Crystal & Space group & Method & CBM energy minus n-type Fermi-level pinning energy [eV] \\
\hline
Ba5Bi2O2 & P4/mmm & the study of doping limits (r²SCAN+rVV10, against HSE06's band edges) & -0.99 \\